Computed values

We ran DFT-r2SCAN on BeO (F-43m, No. 216) (remark: doubtful: it includes the strain energy of another functional's geometry) and found that its formation energy is -2.92 eV per atom. Experimentally, BeO (P63mc) has a formation enthalpy of -3.166 eV/atom (298 K).